DFT results

CaZnSn [P63/mmc], r2SCAN structure by PBEsol + Boltzmann transport with a constant mean free path (remark: not checked against measurements) -> relative resistivity change in a transverse magnetic field (orbital effect, averaged over three axes, B times mean free path of 100 T nm) 3.4 %, relative resistivity change in a transverse magnetic field (orbital effect, averaged over three axes, B times mean free path of 1000 T nm) 110 %, longitudinal Lorentz-force magnetoresistance Δρ/ρ0 (three-axis mean, B × mean free path = 100 T nm) 0.69 %, longitudinal Lorentz-force magnetoresistance Δρ/ρ0 (three-axis mean, B × mean free path = 1000 T nm) 10 %